DD-RSH-CAM predicts that Zn on Sn's site in rutile SnO2 (space group P42/mnm) has a highest stable charge of 2 e and a lowest stable charge of -2 e.
r2SCAN with HSE06 band edges gives C_Al in AlAs (remark: this method missed its lab check) a highest stable charge of 1 e and a lowest stable charge of -1 e.
r2SCAN+rVV10 with HSE06 band edges predicts that Fe_Cd in greenockite (CdS) (remark: this method missed its lab check) has a highest stable charge of 1 e and a lowest stable charge of 0.00 e.
r2SCAN with HSE06 band edges gives Nb_Hf in HfO2 (space group P42/nmc, No. 137) (remark: this method missed its lab check) a highest stable charge of 1 e and a lowest stable charge of -1 e.
r2SCAN with HSE06 band edges gives P_O in m-ZrO2 (Wyckoff position 4e, coordinated by 3 Zr and 1 O at an average distance of 2.21 Å) (remark: a further charge may be stable; this method missed its lab check) a highest stable charge of 5 e and a lowest stable charge of -1 e.
HSE06 predicts that Cu_Sr in cubic TiSrO3 (space group Pm-3m, No. 221) (remark: this method missed its lab check) has a highest stable charge of 1 e and a lowest stable charge of -1 e.
r2SCAN+rVV10 with HSE06 band edges predicts that Zn_i in rhombohedral Sb2Te3 (space group R-3m, No. 166) (remark: a further charge may be stable; a lower state may be missing; this method missed its lab check) has a highest stable charge of 2 e and a lowest stable charge of 0.00 e.
DD-RSH-CAM gives W_Si in Si (remark: a charge may not be stable) a highest stable charge of 0.00 e and a lowest stable charge of -1 e.